First-principles data

Within MACE-MPA-0 (machine-learned potential), MgZn2NiO4 (Cmmm) is found to have a bulk modulus K of 174 GPa.
Within r²SCAN+rVV10, Ni$_{4}$GeSi$_{3}$ (Cmc2$_{1}$, No. 36) is found to have a D(E) averaged from about 0.4 eV below to about 0.4 eV above E$_{F}$ of 0.271 states/eV per atom.
Within optB88-vdW, a substitutional rubidium impurity at the barium site (RbBa) (10-fold site) in Ba$_{2}$RhPdGa (P4/nmm, No. 129) (12.5% Rb-doped) is found to have a D(E) averaged from about 0.4 eV below to about 0.4 eV above E$_{F}$ of 0.473 states/eV per atom.
Within HSE06, the LiBa$_{2}$CuP$_{2}$(11$\bar{2}$0) surface (P$\bar{6}$m2, No. 187) (t$_{film}$ = 8.6 Å) is found to have an electron affinity χ of 1.81 eV.
Zn substituting for Ti in NiAs-type TiSe (P63/mmc) (1 in 18) was studied in PET-OMAD-S (machine-learned potential), where its energy of substitution equals 2.31 eV.
Within MACE-MPA-0 (machine-learned potential), a neutral vacancy on the sodium sublattice (VNa) (site 2 of 2) in Na$_{2}$LaTlI$_{6}$ (R3, No. 146) (30-atom supercell, referenced to the pure elements) is found to have a defect formation enthalpy ΔH$_{f}$ of 2.26 eV.
A neutral vacancy on the indium sublattice (VIn) in a sheet of InSiTe$_{3}$ (30-atom supercell, referenced to the pure elements) was studied in r2SCAN (remark: doubtful), where its defect formation enthalpy ΔH$_{f}$ equals 3.35 eV.
A neutral vacancy on the aluminum sublattice (VAl) (site 1 of 5) in aluminum nitride (AlN) (R3m, No. 160) (N-rich limit, 70-atom supercell) was studied in PET-OMat-S (machine-learned potential), where its defect formation enthalpy ΔH$_{f}$ equals 6.28 eV.
Within PBEsol+SOC, the (010) surface of chromium(III) oxide (Cr$_{2}$O$_{3}$) (Immm, No. 71) (t$_{film}$ = 5.8 Å) (remark: not the ground state) is found to have a maximum site-projected spin moment of 2.867 Bohr magnetons and a maximum absolute m$_{orb}$ over all atomic sites of 0.044 Bohr magnetons.
Within MACE-MPA-0 (machine-learned potential), CoRhAs$_{2}$P$_{2}$ (Pc, No. 7) is found to have a formation enthalpy of -0.50 eV per atom.
Neutral carbon at an interstitial site (C$_{\mathrm{i}}$) in Y$_{3}$Pd$_{8}$Cu (Cm, No. 8) (36-atom supercell, referenced to the pure elements) was studied in r2SCAN, where its defect formation enthalpy ΔH$_{f}$ equals 1.08 eV.
Within HSE06, Y substituting for Ca (next to 3 Ga, 7 In and 3 Pt) in Ca2Pt2In3Ga (Cm) (1 in 8) is found to have a D(E) averaged from about 0.4 eV below to about 0.4 eV above E$_{F}$ of 0.340 states/eV per atom.
Within r2SCAN, the (11-20) surface of 15R-ZnS (R3m) (7.6 Å film) is found to have a γ$_{surf}$ of 0.52 J/m².
Within HSE06, the Pt$_{7}$SnSb$_{2}$(100) surface (I4/mmm, No. 139) (t$_{film}$ = 7.9 Å) (remark: doubtful: it includes the strain energy of another functional's geometry) is found to have a γ$_{surf}$ of 1.32 J/m².
BaH$_{2}$TeO$_{2}$F$_{4}$ (Pmn2$_{1}$, No. 31) was studied in r2SCAN (remark: doubtful), where its hole effective mass (harmonic mean over directions) equals 6.988 mₑ.
Within r2SCAN, the (100) surface of VZnGa2 (I-4m2) (7.3 Å film) (remark: doubtful: it includes the strain energy of another functional's geometry) is found to have a γ$_{surf}$ of 1.88 J/m².